Calculated properties

GeSbTe3 (P21/m), at 0.5 GPa
functional: r²SCAN+rVV10
longest Te–neighbour distance in the first coordination sphere: 3.112 Å
relative volume variation: -1.397 %

Ta2SiC (R-3m), on the lattice of Ta2GaC
functional: r²SCAN
in-plane ρ_0 × λ (⊥ c): 7.899 10⁻¹⁶ Ω m²
ρ_0 × λ (∥ c): 6.946 10⁻¹⁶ Ω m²

ordered GeS0.5Se0.25Te0.25 (Cm)
functional: LDA
remark: doubtful: the gap is so narrow that the bands may be inverted
average electron effective mass: 0.13 m₀

cubic BaZrO3 (Pm-3m), +2% uniaxial strain along [001]
functional: QSGW
theoretical band gap: 5.53 eV
expt.: unstrained BaZrO3 (cubic perovskite, Pm-3m): band gap 5.3 eV